Calculated properties

At the transition-state theory on ωB97M-V//r2SCAN+rVV10 level, tetrakis(ethylmethylamido)hafnium adsorbed on a full inhibitor layer of bis(dimethylamino)dimethylsilane (bound by SiMe2(NMe2)2 + H* → SiC4H12N* + C2H7N; 2.1 per nm²), less one molecule per cell, on a-SiO2 with a surface OH coverage of 4.1 per nm² (1.45 nm² cell, gas at 10 Pa) (remark: not checked against measurements; one patch of a glass that a learned potential made; the reference layer relaxed to a lower form; the slab has a lower form; with estimated vibrations) shows a log10 of the equilibrium fractional coverage by the intact molecule, ignoring reactions (250 °C) of -7.8.
According to transition-state theory on optB88-vdW//r2SCAN+rVV10, (cyclopentadienyl)tris(dimethylamido)hafnium adsorbed on a full inhibitor layer of CF3COOH (bound by CF3COOH + NH2* → C2O2F3* + NH3; 3.4 per nm²) on a-Si3N4 with 4.3 NH2/nm² and 4.3 NH/nm² (1.16 nm² cell, gas at 10 Pa) (remark: not checked against measurements; one patch of a glass that a learned potential made; the slab has a lower form; with estimated vibrations) has a log10 of the equilibrium fractional coverage by the intact molecule, ignoring reactions (250 °C) of -6.0.
According to transition-state theory on rev-vdW-DF2//r2SCAN+rVV10, HfI4 adsorbed on a full inhibitor layer of bis(dimethylamino)dimethylsilane (bound by SiMe2(NMe2)2 → SiC4H12N* + C2H6N*; 1.3 per nm²) on bare W(110) surface (1.48 nm² cell, gas at 10 Pa) (remark: not checked against measurements; it binds more strongly between the inhibitors; with estimated vibrations) has a log10 of the equilibrium fractional coverage by the intact molecule, ignoring reactions (250 °C) of -10.1.
According to transition-state theory on r2SCAN+rVV10, tetrakis(ethylmethylamido)hafnium adsorbed on a full inhibitor layer of aniline (bound by aniline → C6H6N* + ½ H2; 1.9 per nm²), less one molecule per cell, on bare Ru(0001) surface (1.57 nm² cell, gas at 10 Pa) (remark: not checked against measurements; with estimated vibrations) has a log10 of the equilibrium fractional coverage by the intact molecule, ignoring reactions (250 °C) of 0.0.